When an m-HfO2 (-111) slab in vacuum (P21/c, 2 cation layers) (clean surface) is calculated with one-shot HSE06 on r2SCAN+rVV10 orbitals and geometries (remark: not checked against measurements), the γ_surf (mean of both faces) is 1.1 J/m^2 and the energy difference E − Em (m: bulk monoclinic P21/c phase) is 746.4 meV per cation.